Calculated properties

L12 Pd3La by r2SCAN, from the Fermi surface -> ⟨ħω_p⟩ 4.64 eV
rubidium lutetium phosphide Rb3LuP2 (Ibam, #72) by an optimally tuned hybrid with spin-orbit coupling -> theoretical band gap E_g 1.94 eV
LaSrO2Br (Cmcm, #63) by HSE06 -> formation energy from the elements -3.02 eV atom⁻¹
RbMnSb (P4/nmm) by r²SCAN (remark: or more) -> maximum eigenvalue of the hole effective-mass tensor 50 mₑ